Computed values

According to optB88-vdW, ordered Al$_2$Se$_{1.5}$S$_{1.5}$ (space group Cm) has an excess enthalpy over a mechanical mixture of Cmc21 Al$_2$S$_3$ and Cmc21 Al$_2$Se$_3$ of 14.62 meV/atom.